First-principles data

Formula & Space group & System & Functional & Remark & net spin magnetisation per cell [μ_B] & Maximum local spin moment [μ_B] \\
\hline
CoCs2S2F & P-3m1, No. 164 & Ba atom occupying a Cs lattice site, 1 in 8 & r2SCAN+rVV10 & doubtful: the cell isn't fully relaxed & 3 & 2.513 \\
K2H2AlOF5 & Cmcm, No. 63 & Pb atom occupying an Al lattice site, 1 in 4 & DFT-PBEsol & - & 1 & 0.209 \\